Calculated properties

Crystal, Case, Theory, Remark, Result
amorphous In-Ga-Zn oxide (In:Ga:Zn = 1:2:1), "O atom (bonded to 1 In, 1 Ga and 1 Zn; 2.92 Å from the defect) at an O vacancy holding two H (charge +2; as one H on metal and a hydroxyl; the missing O was bonded to 2 Ga and 1 Zn; nearest metals Ga at 1.7 Å, Zn at 2.1 Å, Ga at 2.9 Å, Ga at 3.1 Å and Zn at 3.3 Å)", HSE06 on r2SCAN geometries, such values missed their lab check; a learned potential made the glass; includes a lasting rearrangement of the glass, ¹⁷O quadrupole coupling constant (C_Q) 5.64 MHz
amorphous In-Ga oxide (In:Ga = 1:1), "O atom (neighbours Ga at 1.88 Å (which has 4 O), Ga at 1.98 Å (5 O), In at 2.20 Å (5 O), In at 2.61 Å (5 O); 2.25 Å from the defect) at an O vacancy (charge 0; the missing O was bonded to 3 In and 1 Ga; nearest metals In at 1.7 Å, In at 2.0 Å, In at 2.4 Å, Ga at 2.4 Å and Ga at 3.4 Å)", DFT-r2SCAN, such values missed their lab check; a learned potential made the glass, ¹⁷O quadrupole coupling constant (C_Q) 3.99 MHz; EFG asymmetry parameter η 0.52